compound & symmetry & method & calculated bandgap [eV] \\
\hline
monoclinic Br$_{2}$Se$_{2}$Zr & C2/m & evGW@r2SCAN & 2.88 \\
cubic lithium orthothiophosphate & P-43m & r2SCAN-L & 1.61 \\